Computed values

At the HSE12s level, BaSrBi2O2S3 (Cm, no. 8) shows a volume of 23.8 Å³/atom.

According to DFT (r2SCAN), NiSi2 (Fm-3m, no. 225) (biaxial ε∥ = -0.75%, (110) plane) has a density of 4.933 g/cm³, a mean distance to the nearest neighbour of 2.318 Å, a shortest distance from Ni to its first shell of neighbours of 2.318 Å, a longest distance from Ni to its first shell of neighbours of 2.330 Å and a strain normal to the (110) plane of 0.615 %. Experiment gives unstrained NiSi2 (Fm-3m) a density of 4.83 g/cm³.